DFT results

[TASK] interstitial O near the SiO2/Si0.5Ge0.5(001) interface, with Si0.5Ge0.5 strained to match Si, depth 1.7 Å in Si0.5Ge0.5 (interface 1), 2-fold Si coordination for q = 0, 3-fold for q = -2 (remark: one site in one model; shallow levels aren't counted): stable charge across the gap of Si0.5Ge0.5 = 0.00 e